Calculated properties

We ran RPBE + transition-state theory with r²SCAN vibrations on the aluminum adatom on the aluminum-terminated (001) face of D0_22-type Al3Hf (lowest-energy surface reconstruction found within the (1×1) cell) (remark: the same calculation in r2SCAN missed its lab check on pure metals' adatoms) and found that its common logarithm of the diffusion coefficient of the individual defect in cm²/s at 300 °C is -8.9, its log10 [δ_sD_s (cm³/s)], 100 °C, stoichiometric compound is -23.0, its log10 [δ_sD_s (cm³/s)], 300 °C, stoichiometric compound is -18.5 and its log10 [δ_sD_s (cm³/s)], 400 °C, stoichiometric compound is -17.3.

When the Al adatom on Al/Ru-terminated Os2Al3-type Ru2Al3(112) (ideal cut, lowest-energy termination) is calculated with PBEsol + transition-state theory with r²SCAN vibrations (remark: the same calculation in r2SCAN missed its lab check on pure metals' adatoms; a lower path may exist; this ideal face wouldn't be stable in equilibrium; uses lower magnetic states in which it wasn't relaxed), the log₁₀(D⊥ / cm² s⁻¹) of the defect at 300 °C, perpendicular to [-110] is -14.4.

When a monovacancy on the (321) surface of bcc molybdenum (without surface reconstruction) is calculated with PBEsol + transition-state theory with r²SCAN vibrations (remark: the same calculation in r2SCAN missed its lab check on pure metals' adatoms; a lower path may exist), the log₁₀(D⊥ / cm² s⁻¹) of the defect at 300 °C, perpendicular to [-111] is -23.3, the log10 of the surface mass-transport diffusion coefficient δD across [-111] in cm³/s at 100 °C is -51.1, the log10 of the surface mass-transport diffusion coefficient δD across [-111] in cm³/s at 300 °C is -36.0 and the log10 of the surface mass-transport diffusion coefficient δD across [-111] in cm³/s at 400 °C is -31.9.

When the Sc vacancy on the Sc/Si-terminated (001) surface of CrB-type ScSi (without surface reconstruction) is calculated with r²SCAN + transition-state theory with r²SCAN vibrations (remark: this method missed its lab check on pure metals' adatoms; a lower path may exist), the log10 of the surface-defect hopping diffusivity in cm²/s at 300 °C, parallel to [100] is -15.7, the log10 of the surface mass-transport diffusivity δD (cm³/s) at 100 °C along [100], stoichiometric crystal is -46.3, the log10 of the surface mass-transport diffusivity δD (cm³/s) at 300 °C along [100], stoichiometric crystal is -33.5 and the log10 of the surface mass-transport diffusivity δD (cm³/s) at 400 °C along [100], stoichiometric crystal is -29.9.

We ran r²SCAN + transition-state theory with r²SCAN vibrations on the Ta-site vacancy at the Si/Ta-terminated (11-20) facet of TaSi2 (C40) (unreconstructed, termination with the lowest surface energy) (remark: this method missed its lab check on pure metals' adatoms; a lower path may exist; a lower form of the defect may exist; this ideal face wouldn't be stable in equilibrium) and found that its log10 of the surface-defect hopping diffusivity in cm²/s at 300 °C, parallel to [001] is -33.5.

When the Si adatom on the Si termination of C40-NbSi2(10-11) (lowest-energy surface reconstruction found within the (1×1) cell) is calculated with PBEsol + transition-state theory with r²SCAN vibrations (remark: the same calculation in r2SCAN missed its lab check on pure metals' adatoms; this form of the face wouldn't be stable in equilibrium), the log10 of the surface-defect hopping diffusivity in cm²/s at 300 °C, parallel to [010] is -4.9.

We ran PBEsol + transition-state theory with r²SCAN vibrations on the Zr_i defect in dizirconium silicide (Zr2Si) (I4/mcm, #140) (remark: the same calculation in r2SCAN missed its lab check on diffusion in compounds; a lower path may exist) and found that its log₁₀(Dd / cm² s⁻¹) of the defect itself at 300 °C, perpendicular to the c axis is -4.6.

We ran RPBE + transition-state theory with r²SCAN vibrations on the Ti atom adsorbed on Si-terminated C49-TiSi2(021) (without surface reconstruction) (remark: the same calculation in r2SCAN missed its lab check on pure metals' adatoms; uses lower magnetic states in which it wasn't relaxed; another, rearranged cut of this plane is lower; this ideal face wouldn't be stable in equilibrium) and found that its log10 of the surface-defect hopping diffusivity in cm²/s at 300 °C, parallel to [100] is -13.3, its log10 of the surface mass-transport diffusivity δD (cm³/s) at 100 °C along [100], stoichiometric crystal is -44.8, its log10 of the surface mass-transport diffusivity δD (cm³/s) at 300 °C along [100], stoichiometric crystal is -32.4 and its log10 of the surface mass-transport diffusivity δD (cm³/s) at 400 °C along [100], stoichiometric crystal is -29.0.

We ran RPBE + transition-state theory with r²SCAN vibrations on Al on Au's site paired with one Au vacancy in AuAl (P21/m) (cell with β = 92°) (remark: the same calculation in r2SCAN missed its lab check on diffusion in compounds; a lower path may exist) and found that its log10 of the defect diffusion coefficient along the b axis in cm²/s at 300 °C is -9.0.

When the V_Si defect in zirconium disilicide (ZrSi2) (Cmcm, #63) is calculated with RPBE + transition-state theory with r²SCAN vibrations (remark: the same calculation in r2SCAN missed its lab check on diffusion in compounds), the log10(D_defect,c / cm² s⁻¹) at 300 °C is -5.7.

When substitutional Hf on the Si sublattice paired with a single Si vacancy in hafnium monosilicide (HfSi) (Pnma, #62) is calculated with r²SCAN + transition-state theory with r²SCAN vibrations (remark: this method missed its lab check on diffusion in compounds; uses lower magnetic states in which it wasn't relaxed), the log10(D_defect,c / cm² s⁻¹) at 300 °C is -32.2.

When the Si vacancy on Si-terminated CrB-type ZrSi(010) (ideal cut, lowest-energy termination) is calculated with r²SCAN + transition-state theory with r²SCAN vibrations (remark: this method missed its lab check on pure metals' adatoms), the log10 of the surface-defect hopping diffusivity in cm²/s at 300 °C, parallel to [001] is -20.2, the log10 of the surface mass-transport diffusivity δD (cm³/s) at 100 °C along [001], stoichiometric crystal is -57.7, the log10 of the surface mass-transport diffusivity δD (cm³/s) at 300 °C along [001], stoichiometric crystal is -41.1 and the log10 of the surface mass-transport diffusivity δD (cm³/s) at 400 °C along [001], stoichiometric crystal is -36.4.

We ran PBEsol + transition-state theory with r²SCAN vibrations on adsorbed atomic Si on Rh/Si-terminated RhSi(100) (B20 structure) (unreconstructed, termination with the lowest surface energy) (remark: the same calculation in r2SCAN missed its lab check on pure metals' adatoms) and found that its log10 defect diff. coeff. (cm²/s) at 300 °C (faster of two orthogonal in-plane axes) is -5.6, its log10 of the surface mass-transport diffusivity δD (cm³/s) at 100 °C along the faster of two perpendicular surface axes of the stoichiometric crystal is -31.0, its log10 of the surface mass-transport diffusivity δD (cm³/s) at 300 °C along the faster of two perpendicular surface axes of the stoichiometric crystal is -23.3 and its log10 of the surface mass-transport diffusivity δD (cm³/s) at 400 °C along the faster of two perpendicular surface axes of the stoichiometric crystal is -21.2.

We ran PBEsol + transition-state theory with r²SCAN vibrations on V_Au-V_Al divacancy in purple plague (AuAl2) (Fm-3m, #225) (remark: the same calculation in r2SCAN missed its lab check on diffusion in compounds; a lower path may exist) and found that its lg D of the migrating defect, D in cm² s⁻¹, 300 °C is -10.2.

We ran r²SCAN + transition-state theory with r²SCAN vibrations on the Al adatom on Al/Cu-terminated D513 Cu2Al3(11-20) (without surface reconstruction) (remark: this method missed its lab check on pure metals' adatoms; this ideal face wouldn't be stable in equilibrium) and found that its log₁₀(D⊥ / cm² s⁻¹) of the defect at 300 °C, perpendicular to [001] is -12.8.

We ran PBEsol + transition-state theory with r²SCAN vibrations on the Al adatom on Al-terminated L12 Al3Lu(110) (unreconstructed, termination with the lowest surface energy) (remark: the same calculation in r2SCAN missed its lab check on pure metals' adatoms; this ideal face wouldn't be stable in equilibrium) and found that its log₁₀(D⊥ / cm² s⁻¹) of the defect at 300 °C, perpendicular to [001] is -8.0.

We ran PBEsol + transition-state theory with r²SCAN vibrations on a single lutetium atom adsorbed on the Lu-terminated (100) facet of Al2Lu in the C15 structure (unreconstructed, termination with the lowest surface energy) (remark: the same calculation in r2SCAN missed its lab check on pure metals' adatoms; its lowest form is Lu on Al's site plus Al adatom; this ideal face wouldn't be stable in equilibrium) and found that its log₁₀[D/(cm² s⁻¹)] of the defect itself at 300 °C in the slower of two perpendicular surface directions is -14.0, its log₁₀[δs Ds/(cm³ s⁻¹)] for surface mass transport at T = 100 °C along the slower of two perpendicular surface axes, stoichiometric bulk composition is -35.1, its log₁₀[δs Ds/(cm³ s⁻¹)] for surface mass transport at T = 300 °C along the slower of two perpendicular surface axes, stoichiometric bulk composition is -26.3 and its log₁₀[δs Ds/(cm³ s⁻¹)] for surface mass transport at T = 400 °C along the slower of two perpendicular surface axes, stoichiometric bulk composition is -23.8.

We ran r²SCAN + transition-state theory with r²SCAN vibrations on the Ni adatom on Al/Ni-terminated D513 Ni2Al3(11-20) (ideal cut) (remark: this method missed its lab check on pure metals' adatoms; uses lower magnetic states in which it wasn't relaxed; this ideal face wouldn't be stable in equilibrium) and found that its log₁₀(D⊥ / cm² s⁻¹) of the defect at 300 °C, perpendicular to [001] is -23.0, its decimal logarithm of the thickness-weighted surface mass diffusivity δD in cm³/s at 100 °C, across [001], in the stoichiometric crystal is -46.6, its decimal logarithm of the thickness-weighted surface mass diffusivity δD in cm³/s at 300 °C, across [001], in the stoichiometric crystal is -33.6 and its decimal logarithm of the thickness-weighted surface mass diffusivity δD in cm³/s at 400 °C, across [001], in the stoichiometric crystal is -30.0.

We ran RPBE + transition-state theory with r²SCAN vibrations on the V_W defect in pentatungsten trisilicide (W5Si3) (I4/mcm, #140) (remark: the same calculation in r2SCAN missed its lab check on diffusion in compounds) and found that its log10(D_defect,c / cm² s⁻¹) at 300 °C is -24.4.

When substitutional Cu on the Al sublattice paired with a single Al vacancy in CuAl (C2/m, #12) (lattice parameter β = 125 deg) is calculated with RPBE + transition-state theory with r²SCAN vibrations (remark: the same calculation in r2SCAN missed its lab check on diffusion in compounds; its lowest form is Cu vacancy plus 2 × Cu on Al's site; a lower path may exist; the path runs obliquely to this direction), the log10(D_defect,c / cm² s⁻¹) at 300 °C is -12.5.

When an Ru adatom on the (10-12) surface of hcp Ru (unreconstructed, termination with the lowest surface energy) is calculated with PBEsol + transition-state theory with r²SCAN vibrations (remark: the same calculation in r2SCAN missed its lab check), the log₁₀(D⊥ / cm² s⁻¹) of the defect at 300 °C, perpendicular to [010] is -19.8, the log10 of the surface mass-transport diffusion coefficient δD across [010] in cm³/s at 100 °C is -42.6, the log10 of the surface mass-transport diffusion coefficient δD across [010] in cm³/s at 300 °C is -31.0 and the log10 of the surface mass-transport diffusion coefficient δD across [010] in cm³/s at 400 °C is -27.9.

When substitutional Re on the Al sublattice paired with a single Al vacancy in Re2Al (I4/mmm, #139) is calculated with PBEsol + transition-state theory with r²SCAN vibrations (remark: the same calculation in r2SCAN missed its lab check on diffusion in compounds; an unusually large prefactor, for which the harmonic approximation is untested), the log10(D_defect,c / cm² s⁻¹) at 300 °C is -39.1.

We ran PBEsol + transition-state theory with r²SCAN vibrations on the Ni adatom on Si-terminated fluorite NiSi2(311) (ideal cut, lowest-energy termination) (remark: the same calculation in r2SCAN missed its lab check on pure metals' adatoms; its lowest form is Ni on Si's site plus Si adatom; a lower path may exist; a lower form of the defect may exist; this ideal face wouldn't be stable in equilibrium) and found that its log₁₀(D⊥ / cm² s⁻¹) of the defect at 300 °C, perpendicular to [0-11] is -16.5.

When the Si vacancy on Si-terminated CuAl2-type Ta2Si(211) (ideal cut) is calculated with r²SCAN + transition-state theory with r²SCAN vibrations (remark: this method missed its lab check on pure metals' adatoms; its lowest form is Ta vacancy plus Ta on Si's site; may include the magnetism of the slab's underside; another, rearranged cut of this plane is lower; this ideal face wouldn't be stable in equilibrium), the log10 of the surface-defect hopping diffusivity in cm²/s at 300 °C, parallel to [-111] is -23.2, the log10 of the surface mass-transport diffusivity δD (cm³/s) at 100 °C along [-111], stoichiometric crystal is -61.0, the log10 of the surface mass-transport diffusivity δD (cm³/s) at 300 °C along [-111], stoichiometric crystal is -42.8 and the log10 of the surface mass-transport diffusivity δD (cm³/s) at 400 °C along [-111], stoichiometric crystal is -37.8.

We ran PBEsol + transition-state theory with r²SCAN vibrations on the Al vacancy on the Al/Rh-terminated (211) surface of CsCl-type RhAl (without surface reconstruction) (remark: the same calculation in r2SCAN missed its lab check on pure metals' adatoms; this ideal face wouldn't be stable in equilibrium) and found that its log₁₀(D⊥ / cm² s⁻¹) of the defect at 300 °C, perpendicular to [01-1] is -25.9, its decimal logarithm of the thickness-weighted surface mass diffusivity δD in cm³/s at 100 °C, across [01-1], in the stoichiometric crystal is -64.3, its decimal logarithm of the thickness-weighted surface mass diffusivity δD in cm³/s at 300 °C, across [01-1], in the stoichiometric crystal is -44.5 and its decimal logarithm of the thickness-weighted surface mass diffusivity δD in cm³/s at 400 °C, across [01-1], in the stoichiometric crystal is -39.1.

When a single Al adatom on the mixed Al/Zr-terminated (111) surface of L1_2-Al3Zr (without surface reconstruction) is calculated with r²SCAN + transition-state theory with r²SCAN vibrations (remark: this method missed its lab check on pure metals' adatoms; uses lower magnetic states in which it wasn't relaxed), the common logarithm of the diffusion coefficient of the individual defect in cm²/s at 300 °C is -6.0, the log10 [δ_sD_s (cm³/s)], 100 °C, stoichiometric compound is -27.9, the log10 [δ_sD_s (cm³/s)], 300 °C, stoichiometric compound is -21.5 and the log10 [δ_sD_s (cm³/s)], 400 °C, stoichiometric compound is -19.8.

When Ca vacancy in CaSi (Cmcm) is calculated with RPBE + transition-state theory with r²SCAN vibrations (remark: the same calculation in r2SCAN missed its lab check on diffusion in compounds), the log10(D_defect,c / cm² s⁻¹) at 300 °C is -11.7.

We ran RPBE + transition-state theory with r²SCAN vibrations on V_Al-V_Y divacancy in Al3Y (P6_3/mmc, #194) (remark: the same calculation in r2SCAN missed its lab check on diffusion in compounds; a lower path may exist) and found that its log10(D_defect,c / cm² s⁻¹) at 300 °C is -15.9.

When the Rh adatom on Rh-terminated Pnma Rh2Si(100) (unreconstructed, termination with the lowest surface energy) is calculated with PBEsol + transition-state theory with r²SCAN vibrations (remark: the same calculation in r2SCAN missed its lab check on pure metals' adatoms; a lower path may exist), the log₁₀(D⊥ / cm² s⁻¹) of the defect at 300 °C, perpendicular to [010] is -17.2, the decimal logarithm of the thickness-weighted surface mass diffusivity δD in cm³/s at 100 °C, across [010], in the stoichiometric crystal is -41.0, the decimal logarithm of the thickness-weighted surface mass diffusivity δD in cm³/s at 300 °C, across [010], in the stoichiometric crystal is -29.8 and the decimal logarithm of the thickness-weighted surface mass diffusivity δD in cm³/s at 400 °C, across [010], in the stoichiometric crystal is -26.7.

We ran r²SCAN + transition-state theory with r²SCAN vibrations on a single Al vacancy on Al3Ta(101) (D0_22 phase, Al termination) (unreconstructed, termination with the lowest surface energy) (remark: this method missed its lab check on pure metals' adatoms; this ideal face wouldn't be stable in equilibrium) and found that its log₁₀(D⊥ / cm² s⁻¹) of the defect at 300 °C, perpendicular to [010] is -10.3, its decimal logarithm of the thickness-weighted surface mass diffusivity δD in cm³/s at 100 °C, across [010], in the stoichiometric crystal is -27.6, its decimal logarithm of the thickness-weighted surface mass diffusivity δD in cm³/s at 300 °C, across [010], in the stoichiometric crystal is -21.5 and its decimal logarithm of the thickness-weighted surface mass diffusivity δD in cm³/s at 400 °C, across [010], in the stoichiometric crystal is -19.8.

When the Al adatom on Al-terminated D022 Al3Nb(001) (ideal cut, lowest-energy termination) is calculated with RPBE + transition-state theory with r²SCAN vibrations (remark: the same calculation in r2SCAN missed its lab check on pure metals' adatoms; this ideal face wouldn't be stable in equilibrium), the common logarithm of the diffusion coefficient of the individual defect in cm²/s at 300 °C is -8.5.

When the Si adatom on Fe2P-structured Pd2Si(11-21) with mixed Pd–Si termination (lowest-energy surface reconstruction found within the (1×1) cell) is calculated with PBEsol + transition-state theory with r²SCAN vibrations (remark: the same calculation in r2SCAN missed its lab check on pure metals' adatoms; the vibrations may not be converged with the k-points; the crystal distorts easily, so it may depend on the cell; may be far off, as the crystal is nearly unstable; the path runs obliquely to this direction), the log10 of the surface-defect hopping diffusivity in cm²/s at 300 °C, parallel to [11-2] is -7.8, the log10 of the surface mass-transport diffusivity δD (cm³/s) at 100 °C along [11-2], stoichiometric crystal is -31.2, the log10 of the surface mass-transport diffusivity δD (cm³/s) at 300 °C along [11-2], stoichiometric crystal is -23.8 and the log10 of the surface mass-transport diffusivity δD (cm³/s) at 400 °C along [11-2], stoichiometric crystal is -21.8.